Simulation summary

formula  case  theory  remark  result
the aqueous cleavage of the Sc-O bond of Sc(OH)2(H2O)-OSc(OH)2(H2O) (a cluster model of Sc2O3) by F⁻  3 further explicit waters, etchant at 1 mol/L, a path on which the metal first binds the new group  ωB97M-V/SMD//B3LYP-D4  this method missed its lab check; includes the metal's uptake of water; the metal may hold too few waters; forms with a further bridge, which can be much lower, were left out  electronic energy of the reactant complex relative to the separated reactants -159.2 kJ/mol; electronic energy of the first transition state relative to the separated reactants (Sc-F forms) -135.4 kJ/mol; electronic energy of the second transition state relative to the separated reactants (Sc-O breaks and H transfer) -130.4 kJ/mol
the aqueous cleavage of the Si-O bond of SiF3-OSiH3 (a cluster model of SiO2) by HF2⁻  6 further explicit waters, etchant at 1 mol/L, associative path  ωB97M-V/SMD//B3LYP-D4  this method missed its lab check  electronic energy of the reactant complex relative to the separated reactants -23.9 kJ/mol; electronic energy of the first transition state relative to the separated reactants (Si-F forms and H transfer) -18.6 kJ/mol; electronic energy of the first intermediate relative to the separated reactants (adduct) -75.2 kJ/mol; electronic energy of the second transition state relative to the separated reactants (Si-F forms and H transfer) -56.7 kJ/mol; electronic energy of the second intermediate relative to the separated reactants (adduct) -104.5 kJ/mol; electronic energy of the third transition state relative to the separated reactants (H transfer) -103.2 kJ/mol
the aqueous cleavage of the Ga-N bond of GaCl2(H2O)-NHGa(OH)2(H2O) (a cluster model of GaN) by HF with H3O⁺  3 further explicit waters, etchant at 1 mol/L, its parts already together, a path on which the metal first binds the new group  ωB97M-V/SMD//B3LYP-D4  this method missed its lab check; includes the metal's uptake of water; the metal may hold too few waters; forms with a further bridge, which can be much lower, were left out  electronic energy of the reactant complex relative to the separated reactants -132.8 kJ/mol; electronic energy of the first transition state relative to the separated reactants (Ga-F forms) -112.8 kJ/mol; electronic energy of the intermediate relative to the separated reactants (with the bond whole and a new group other than water on the metal) -127.8 kJ/mol; electronic energy of the second transition state relative to the separated reactants (Ga-N breaks) -64.4 kJ/mol; electronic energy of the product complex relative to the separated reactants -158.4 kJ/mol
F⁻ attack on a Si(OSiH3)(OH)2-OSiH3 cluster representing SiO2 with Si–O bond rupture in aqueous medium  no further explicit waters, etchant at 1 mol/L, associative path  ωB97M-V/SMD//B3LYP-D4  this method missed its lab check; with so few waters the separated reactants lie too high, so the etchant seems too reactive  electronic energy of the reactant complex relative to the separated reactants -60.9 kJ/mol; electronic energy of the first transition state relative to the separated reactants (Si-F forms) -66.8 kJ/mol; electronic energy of the intermediate relative to the separated reactants (adduct) -95.6 kJ/mol; electronic energy of the second transition state relative to the separated reactants (Si-O breaks) -47.7 kJ/mol; electronic energy of the product complex relative to the separated reactants -63.4 kJ/mol
F⁻-induced Si–C bond scission in Si(OH)3–CH3 (low-k SiCOH cluster model) in aqueous solution  6 further explicit waters, etchant at 1 mol/L, associative path  ωB97M-V/SMD//B3LYP-D4  this method missed its lab check  electronic energy of the reactant complex relative to the separated reactants -56.7 kJ/mol; electronic energy of the first transition state relative to the separated reactants (Si-F forms) -16.9 kJ/mol; electronic energy of the intermediate relative to the separated reactants (adduct) -29.5 kJ/mol; electronic energy of the second transition state relative to the separated reactants (Si-C breaks and H transfer) 105.2 kJ/mol; electronic energy of the product complex relative to the separated reactants -124.5 kJ/mol
aqueous oxidation of the Si-H bond of Si-H on the dimer of a nine-atom cage cut from Si(100) and capped with H (a cluster model of silicon) by H2O2 with F⁻  3 further explicit waters, etchant at 1 mol/L, its parts already together, multistep oxidation  ωB97M-V/SMD//B3LYP-D4  this method missed its lab check  electronic energy of the reactant complex relative to the separated reactants -26.9 kJ/mol; electronic energy of the first transition state relative to the separated reactants (Si-O forms and 2 H transfers) 37.9 kJ/mol; electronic energy of the intermediate relative to the separated reactants (adduct) 21.8 kJ/mol; electronic energy of the second transition state relative to the separated reactants (H-O forms, Si-H breaks, O-O breaks and H transfer) 87.1 kJ/mol; electronic energy of the product complex relative to the separated reactants -443.0 kJ/mol
HCl-mediated splitting of the Ti–O bond in the Ti(OH)3-OSi(OH)3 cluster model of titanium silicate in aqueous media  3 further explicit waters, etchant at 1 mol/L, its parts already together, a path on which the metal first binds the new group  ωB97M-V/SMD//B3LYP-D4  this method missed its lab check; includes the metal's uptake of water; the metal may hold too few waters; forms with a further bridge, which can be much lower, were left out  electronic energy of the reactant complex relative to the separated reactants -111.1 kJ/mol; electronic energy of the second intermediate relative to the separated reactants (with the bond whole and a new group other than water on the metal) -79.6 kJ/mol; electronic energy of the product complex relative to the separated reactants -82.9 kJ/mol
wet-etch acid hydrolysis of the Si-C bond of SiF3-CH2NH2 by H3O⁺ in water (cluster model of a low-κ film as made or after plasma)  3 further explicit waters, etchant at 1 mol/L, associative path  ωB97M-V/SMD//B3LYP-D4  this method missed its lab check  electronic energy of the reactant complex relative to the separated reactants -86.1 kJ/mol; electronic energy of the first transition state relative to the separated reactants (2 Si-O bonds form) -76.5 kJ/mol; electronic energy of the intermediate relative to the separated reactants (adduct) -119.8 kJ/mol; electronic energy of the second transition state relative to the separated reactants (Si-C breaks and H transfer) 11.7 kJ/mol; electronic energy of the product complex relative to the separated reactants -213.3 kJ/mol
aqueous-phase oxidation of SiHF-Si at its Si-Si bond (edge site, H-passivated Si10 cluster, (100) model) by H2O2 with HCl  3 further explicit waters, etchant at 1 mol/L, its parts already together, one-step oxidation  ωB97M-V/SMD//B3LYP-D4  this method missed its lab check  electronic energy of the reactant complex relative to the separated reactants -21.1 kJ/mol; electronic energy of the transition state relative to the separated reactants (3 Si-O bonds form, Si-Si breaks, O-O breaks and 2 H transfers) 27.5 kJ/mol; electronic energy of the product complex relative to the separated reactants -538.8 kJ/mol
HF attack on an In(OH)2(H2O)-AsH2 cluster representing InAs with In–As bond rupture in aqueous medium  4 further explicit waters, etchant at 1 mol/L, a path on which the metal first binds the new group  ωB97M-V/SMD//B3LYP-D4  this method missed its lab check; includes the metal's uptake of water; the metal may hold too few waters  electronic energy of the reactant complex relative to the separated reactants -106.5 kJ/mol; electronic energy of the first intermediate relative to the separated reactants (with the bond whole and a new group other than water on the metal) -64.8 kJ/mol; electronic energy of the second transition state relative to the separated reactants (3 H transfers) 3.4 kJ/mol; electronic energy of the second intermediate relative to the separated reactants (with the bond whole and a new group other than water on the metal) -62.1 kJ/mol; electronic energy of the third transition state relative to the separated reactants (In-As breaks) -52.6 kJ/mol; electronic energy of the product complex relative to the separated reactants -54.3 kJ/mol
aqueous acid attack by H3O⁺ on cluster-modeled SiGe (GeH2(OH)-SiH3) with hydrolytic Ge-Si bond rupture  3 further explicit waters, etchant at 1 mol/L, direct path with no adduct  ωB97M-V/SMD//B3LYP-D4  this method missed its lab check; probably too high, as the hydronium must stay beside the bond  electronic energy of the reactant complex relative to the separated reactants -41.6 kJ/mol; electronic energy of the transition state relative to the separated reactants (Ge-O forms, Ge-Si breaks and 4 H transfers) 142.4 kJ/mol; electronic energy of the product complex relative to the separated reactants -51.0 kJ/mol
HF attack on a SiF3-Ge(GeH3)3 cluster representing SiGe with Si–Ge bond rupture in aqueous medium  3 further explicit waters, etchant at 1 mol/L, associative path  ωB97M-V/SMD//B3LYP-D4  this method missed its lab check  electronic energy of the reactant complex relative to the separated reactants -25.3 kJ/mol; electronic energy of the first transition state relative to the separated reactants (Si-F forms and H transfer) -22.3 kJ/mol; electronic energy of the first intermediate relative to the separated reactants (adduct) -57.5 kJ/mol; electronic energy of the second transition state relative to the separated reactants (Si-Ge breaks) 18.0 kJ/mol; electronic energy of the second intermediate relative to the separated reactants (with the bond broken and a new group on the center) 8.5 kJ/mol; electronic energy of the third transition state relative to the separated reactants (Si-O forms and H transfer) 13.5 kJ/mol
the aqueous cleavage of the Hf-N bond of Hf(NH2)3-NHHf(NH2)3 (a cluster model of a nitrogen-rich nitride of Hf) by OH⁻  3 further explicit waters, etchant at 1 mol/L, hydrolysis  ωB97M-V/SMD//B3LYP-D4  this method missed its lab check; includes the metal's uptake of water; the metal may hold too few waters; forms with a further bridge, which can be much lower, were left out  electronic energy of the reactant complex relative to the separated reactants -463.0 kJ/mol; electronic energy of the transition state relative to the separated reactants (Hf-N breaks) -413.7 kJ/mol
Cd-Se bond breaking by H2O in the water-solvated Cd(OH)(H2O)2-SeH cluster model of CdSe  3 further explicit waters, in pure water, hydrolysis  ωB97M-V/SMD//B3LYP-D4  this method missed its lab check; includes the metal's uptake of water; the metal may hold too few waters  electronic energy of the reactant complex relative to the separated reactants -77.2 kJ/mol; electronic energy of the transition state relative to the separated reactants (Cd-Se breaks) -12.2 kJ/mol; electronic energy of the product complex relative to the separated reactants -13.8 kJ/mol
Zn–S bond oxidation in Zn(OH)(H2O)2-SH (ZnS cluster model) by aqueous H2O2  3 further explicit waters, etchant at 1 mol/L, multistep oxidation  ωB97M-V/SMD//B3LYP-D4  this method missed its lab check; includes the metal's uptake of water; the metal may hold too few waters  electronic energy of the reactant complex relative to the separated reactants -84.3 kJ/mol; electronic energy of the first transition state relative to the separated reactants (Zn-O forms and H transfer) -41.8 kJ/mol; electronic energy of the intermediate relative to the separated reactants (with the bond whole and a new group other than water on the metal) -73.6 kJ/mol; electronic energy of the product complex relative to the separated reactants -233.0 kJ/mol
HF attack on a Hf(OH)3-OHf(OH)3 cluster representing HfO2 with Hf–O bond rupture in aqueous medium  6 further explicit waters, etchant at 1 mol/L, a path on which the metal first binds the new group  ωB97M-V/SMD//B3LYP-D4  this method missed its lab check; includes the metal's uptake of water; the metal may hold too few waters; forms with a further bridge, which can be much lower, were left out  electronic energy of the reactant complex relative to the separated reactants -225.9 kJ/mol; electronic energy of the first transition state relative to the separated reactants (Hf-F forms) -199.7 kJ/mol; electronic energy of the intermediate relative to the separated reactants (with the bond whole and a new group other than water on the metal) -264.7 kJ/mol; electronic energy of the second transition state relative to the separated reactants (Hf-O breaks) -206.2 kJ/mol; electronic energy of the product complex relative to the separated reactants -232.1 kJ/mol